With r²SCAN, we obtain for SnSi11 [C222] (under biaxial strain of +0.75% in the (001) plane) a calculated Eg of 0.00 eV.